First-principles data

We ran HSE on Mo$_{In}$ in indium(III) arsenide (InAs) (charge state +1, 2 unpaired electrons) and found that its on-site force constant of Mo (in any direction) is 13.1 eV/Å².